DFT results

Formula  Case  Theory  Remark  log10 of the rate constant from the adsorbed state in s⁻¹ at 250 °C
methylated amorphous SiO2 (a model of SiOCH), with 2.8 Si-CH3 and 1.4 OH per nm², carrying the product of Ru(chd)(CO)3 → Ru(chd)(CO)2* + CO  reaction Ru(chd)(CO)2* + H2 → Ru(chd)(CO)(H2)* + CO, 1.45 nm² cell, gas at 10 Pa  transition-state theory on rev-vdW-DF2//r2SCAN+rVV10  not checked against measurements; an approximate top, which may be no true saddle; an unconfirmed saddle; one patch of a glass that a learned potential made; the slab may have a lower form; with estimated vibrations  -4.5
bare W(110) slab  reaction [S]* + Ta(NMe2)5 → NMe2* + [S]Ta(NMe2)4 (Ta(NMe2)5 = pentakis(dimethylamido)tantalum) at a full inhibitor layer of butanethiol (bound by BuSH → C4H9* + S* + ½ H2; 2.7 per nm²), in-plane cell area 1.48 nm², pressure of the gas 10 Pa  transition-state theory on rev-vdW-DF2//r2SCAN+rVV10  not checked against measurements; with estimated vibrations  -15.5
a-Si3N4 slab terminated by NH2 (4.3 nm⁻²) and NH (4.3 nm⁻²)  reaction N-H* + Ru(PhEt)(Et-chd) → N-Ru(Et-chd)(PhEt·H)* (Ru(PhEt)(Et-chd) = (1-ethyl-1,4-cyclohexadiene)(ethylbenzene)ruthenium) at a full inhibitor layer of butanal (bound by butanal → C4H8O*; 0.9 per nm²), in-plane cell area 1.16 nm², pressure of the gas 10 Pa  transition-state theory on HSE06-D3(BJ)//r2SCAN+rVV10  not checked against measurements; an unconfirmed saddle; its edge-sharing tetrahedra may be unusually reactive; one patch of a glass that a learned potential made; the slab has a lower form; with estimated vibrations  -8.6
bare C54 TiSi2(001) surface  reaction Mo(MeCp)(CO)2(NO) → Mo(MeCp)(CO)2* + NO* (Mo(MeCp)(CO)2(NO) = dicarbonyl(methylcyclopentadienyl)(nitrosyl)molybdenum), in-plane cell area 1.57 nm², pressure of the gas 10 Pa  transition-state theory on optB88-vdW//r2SCAN+rVV10  r2SCAN+rVV10 missed its lab check on sticking probabilities; from a constrained structure, not a true saddle; the adsorbed molecule has a nearly broken bond; the slab has a lower form; with estimated vibrations  10.8
amorphous HfO2 with 6.7 OH per nm²  reaction O-H* + HfCp2Me2 → O-Hf(C5H5)Me2* + CpH (HfCp2Me2 = bis(cyclopentadienyl)dimethylhafnium) at a full inhibitor layer of trimethoxy(propyl)silane (bound by Si(nPr)(OMe)3 + H* → SiC5H13O2* + CH4O; 2.5 per nm²), 1.19 nm² cell, gas at 10 Pa  transition-state theory on ωB97M-V//r2SCAN+rVV10  not checked against measurements; from a constrained structure, not a true saddle; one patch of a glass that a learned potential made; other bonds change too; with estimated vibrations  -27.2
amorphous Al2O3 with 7.2 OH per nm²  reaction AlMe3 → AlMe2* + Me* (AlMe3 = trimethylaluminium) at a full inhibitor layer of aniline (bound by aniline + OH* → C6H6N* + H2O; 4.5 per nm²), less one molecule per cell,, 1.11 nm² cell, gas at 10 Pa  transition-state theory on optB88-vdW//r2SCAN+rVV10  not checked against measurements; one patch of a glass that a learned potential made; the slab has a lower form; with estimated vibrations  3.8
H-passivated Si(110) with a single H bonded to every outermost Si atom  reaction Si2H6 → SiH2(SiH3)* + H* (opening one of the surface's Si-Si bonds), in-plane cell area 1.25 nm², pressure of the gas 10 Pa  transition-state theory on rev-vdW-DF2//r2SCAN+rVV10  this method missed its lab check on sticking probabilities; with estimated vibrations  -11.0
bare Ru(0001)  reaction [C2H5O]* + Ru(EtCp)2 → EtCp* + [C2H5O]Ru(EtCp) (Ru(EtCp)2 = bis(ethylcyclopentadienyl)ruthenium) at a full inhibitor layer of ethanol (bound by EtOH → C2H5O* + ½ H2; 5.7 per nm²), 1.57 nm² cell, gas at 10 Pa  transition-state theory on rev-vdW-DF2//r2SCAN+rVV10  not checked against measurements; from a constrained structure, not a true saddle; the top may be a constrained point on the way into the layer; with estimated vibrations  -14.5